DFT results

## formation of [RhH(acac)Cl] from [Rh(acac)] and HCl by gas-phase oxidative addition, acac: acetylacetonate
collision theory for hard spheres 5 Å across results
remark: not checked against measurements; no saddle was found, and the real rate may be far lower; needs a change of spin, so may be far slower; may be far slower at low pressure
decadic logarithm of an upper limit on the high-pressure rate constant k∞ (cm³ molecule⁻¹ s⁻¹) on the singlet potential energy surface at 100 °C: -9.4
decadic logarithm of an upper limit on the high-pressure rate constant k∞ (cm³ molecule⁻¹ s⁻¹) on the singlet potential energy surface at 200 °C: -9.3
decadic logarithm of an upper limit on the high-pressure rate constant k∞ (cm³ molecule⁻¹ s⁻¹) on the singlet potential energy surface at 300 °C: -9.3
decadic logarithm of an upper limit on the high-pressure rate constant k∞ (cm³ molecule⁻¹ s⁻¹) on the singlet potential energy surface at 400 °C: -9.3

## clean Ge(001)-(2×1) under +1.5% biaxial strain, reaction AsH3(g) → AsH2* + H* (dissociative adsorption) at the two atoms of one dimer (bare Ge and bare Ge), 2.64 nm² supercell
r²SCAN+rVV10 results
remark: not checked against measurements
reactant adsorption energy (negative if bound): -0.81 eV
reaction energy with the separated reactants as the zero of energy, to the product: -1.77 eV

## CNC(CH2)NC on Rh(111)
rev-vdW-DF2 results
Bader charge on the adsorbate (net): -0.59 e
work function change upon adsorption at one adsorbate per 1.01 nm²: -0.30 eV
top harmonic vibrational frequency of the adsorbed species: 3200 cm-1

## nitrogen interstitial at the Σ75 asymmetric grain boundary (3 -4 0)/(2 -11 10) in face-centered cubic copper, misorientation angle 52.2°, position 47 in the MLIP stability order of 90 sites (most stable = 1), coverage of 1.04 solute atoms per nm²
DFT-PBEsol results
remark: not checked against measurements; may depend on the cell's size
solute segregation energy with respect to the most stable solute site in bulk Cu (negative for attraction): -0.41 eV